Computed values

Cu4Si2Te3Se3 (P1); hybrid DFT (HSE06); ρ 5.467 g/cm3; average nearest-neighbour interatomic distance 2.388 Å; a-axis lattice constant 6.943 Å; unit-cell parameter b 7.028 Å; lattice parameter c 7.015 Å; average distance from Se to its 4 nearest neighbors 2.416 Å
BaMgRu$_{2}$O$_{8}$ (No. 82); DFT (r2SCAN); ρ 4.992 g/cm3; average nearest-neighbour interatomic distance 1.893 Å; a-axis lattice constant 5.241 Å; lattice parameter c 11.91 Å; average distance from Ba to its 8 nearest neighbors 2.655 Å; average distance from Mg to its 8 nearest neighbors 2.364 Å
Ti$_{4}$Mn$_{3}$Ir (No. 47); DFT (PBEsol); ρ 8.627 g/cm3; average nearest-neighbour interatomic distance 2.534 Å; a-axis lattice constant 2.969 Å; unit-cell parameter b 4.258 Å; lattice parameter c 8.350 Å; average distance from Ti to its 8 nearest neighbors 2.579 Å
Sr$_{4}$HfTiO$_{8}$ (No. 65); hybrid DFT (HSE06); ρ 5.843 g/cm3; average nearest-neighbour interatomic distance 2.117 Å; a-axis lattice constant 5.626 Å; unit-cell parameter b 12.66 Å; lattice parameter c 5.624 Å; average distance from Ti to its 6 nearest neighbors 1.956 Å
wurtzite-derived zinc antimony nitride; DFT (PBEsol); ρ 6.327 g/cm3; average nearest-neighbour interatomic distance 2.001 Å; a-axis lattice constant 9.969 Å; unit-cell parameter b 5.742 Å; lattice parameter c 5.402 Å; average distance from Sb to its 4 nearest neighbors 2.017 Å
Mg$_{3}$Cd$_{3}$SSe$_{5}$ (No. 8); DFT (r2SCAN); ρ 4.306 g/cm3; average nearest-neighbour interatomic distance 2.543 Å; a-axis lattice constant 7.340 Å; unit-cell parameter b 12.74 Å; lattice parameter c 6.904 Å; conventional unit cell angle β 90.08 deg
In$_{2}$MnHfTiS$_{6}$ (No. 5); DFT (r2SCAN); ρ 4.662 g/cm3; average nearest-neighbour interatomic distance 2.580 Å; a-axis lattice constant 6.261 Å; unit-cell parameter b 10.87 Å; lattice parameter c 7.628 Å; conventional unit cell angle β 105.3 deg
CoPd$_{3}$Zr$_{2}$Si$_{4}$ (No. 21); DFT (r2SCAN); ρ 7.319 g/cm3; average nearest-neighbour interatomic distance 2.451 Å; a-axis lattice constant 5.510 Å; unit-cell parameter b 10.04 Å; lattice parameter c 5.517 Å; average distance from Co to its 4 nearest neighbors 2.316 Å